First-principles data

formula & system & method & remark & Zr 3d5/2 binding energy (referenced to the vacuum level, calibrated to one measured line) [eV] \\
\hline
hydroxylated monoclinic ZrO2(-111), with 2.3 terminal OH, 2.3 bridging OH and 2.3 H2O per nm² & surface Zr atom (bonded to 6 O; 2.1 Å below the surface's top heavy atom; one of 3 alike) & HSE06 ΔSCF on r2SCAN+rVV10 geometries & its lab check passed, but had no case like this; its calibration, in a metal, may not carry over; less sure for a transition metal in a compound & 186.49 \\